* α-cristobalite SiO2(101) with 4.9 NH2 per nm², band of the symmetric N-H stretch of NH2 bonded to Hf and Si (one mode per cell) at the reacting site after the step N-H* + HfCl4 → N-HfCl3* + HCl, 1.6 nm² cell: PBEsol (remark: not checked against measurements; one of several forms of this termination; the product may have lower forms) infrared intensity I<sub>⊥</sub> (per cell, field perpendicular to the surface plane) 0.6 km/mol
* a-InGaZnO<sub>4</sub> cooled at a rate of 3 × 10¹² K/s, O atom (bonded to 2 In and 1 Ga at 1.83 to 2.23 Å), defect-free, quenched sample 5: r2SCAN (remark: such values missed their lab check; a learned potential made the glass) ¹⁷O quadrupolar coupling constant C_Q 5.30 MHz, quadrupolar asymmetry 0.47